Calculations on Fe2RuB3 (R32) with HISS yield a theoretical Eg of 0.0 eV.